| compound | symmetry | functional | remark | top optical phonon [cm⁻¹] |
|---|---|---|---|---|
| Ca3Pd2Ag | P4/mmm | PET-OMat-S (machine-learned potential) | without LO-TO splitting | 216 |